Simulation summary

D024 TiPt3 (P63/mmc), Pd_Pt (site 1 of 2), 1 out of 24
functional: DFT (PBEsol)
mean density of states in a window of roughly ±0.4 eV centred on EF: 0.540 states/eV per atom

Rh4Cu5 (I4/mmm)
functional: SOGGA
mean density of states in a window of roughly ±0.4 eV centred on EF: 1.118 states/eV per atom

VRuFePt (Pmmm), Pd_Pt, 1 out of 8
functional: r2SCAN meta-GGA
remark: doubtful
mean density of states in a window of roughly ±0.4 eV centred on EF: 0.733 states/eV per atom
degree of spin polarisation around EF: -45.22 %
net μ_spin per cell: 20.11 μ_B
maximum spin magnetic moment on a single atom: 3.153 μ_B

Sc3Ir2CoSn3 (P-62m), neutral Sn_Ir, supercell size: 27 atoms
functional: rev-vdW-DF2
remark: doubtful
mean density of states in a window of roughly ±0.4 eV centred on EF: 0.353 states/eV per atom

Ca3AuAl3Ge2 (P31m), neutral B_i, supercell size: 27 atoms
functional: SCAN
mean density of states in a window of roughly ±0.4 eV centred on EF: 0.243 states/eV per atom

Bi2Te3-type In2Te3
functional: MS-B86bl
mean density of states in a window of roughly ±0.4 eV centred on EF: 0.336 states/eV per atom

Hf4Ni4Bi3Sb (Fmm2)
functional: N12
remark: doubtful: the average over energy may be far from the value at the Fermi level itself, and can even change the other way
mean density of states in a window of roughly ±0.4 eV centred on EF: 0.609 states/eV per atom

NiPtBi2O8 (P2/m)
functional: DFT-LDA
mean density of states in a window of roughly ±0.4 eV centred on EF: 0.416 states/eV per atom
degree of spin polarisation around EF: -20.72 %
maximum spin magnetic moment on a single atom: 1.031 μ_B

WMo2SnS8 (P3m1), neutral V_S (site 3 of 8), supercell size: 36 atoms
functional: HSE06 hybrid DFT
remark: doubtful: the cells may differ in a second way, such as a distortion that only some of them made, so their differences needn't come from the stated change
mean density of states in a window of roughly ±0.4 eV centred on EF: 0.011 states/eV per atom

Ca2Pd6Ga (C2/m)
functional: HSE06 hybrid DFT
mean density of states in a window of roughly ±0.4 eV centred on EF: 0.266 states/eV per atom

AuCuNi3Sn2 (P1), neutral Sn_Au, supercell size: 35 atoms
functional: r2SCAN meta-GGA
mean density of states in a window of roughly ±0.4 eV centred on EF: 0.620 states/eV per atom

MgPt3 (Cmmm)
functional: BEEF-vdW
mean density of states in a window of roughly ±0.4 eV centred on EF: 0.668 states/eV per atom

Ta5Al3 (Fmmm), Sc substituting for Ta (14-fold site), 1 in 20
functional: r2SCAN meta-GGA
mean density of states in a window of roughly ±0.4 eV centred on EF: 0.478 states/eV per atom

Sc3Cu2Zn (P-3m1)
functional: r²SCAN-L
mean density of states in a window of roughly ±0.4 eV centred on EF: 0.819 states/eV per atom

CoGaGe (Pnma), Fe_Co, 1 out of 8
functional: r2SCAN meta-GGA
mean density of states in a window of roughly ±0.4 eV centred on EF: 0.544 states/eV per atom

TaNbRu4Rh2 (P4/mmm), Ti_Nb, 1 out of 4
functional: HSEsol
mean density of states in a window of roughly ±0.4 eV centred on EF: 0.736 states/eV per atom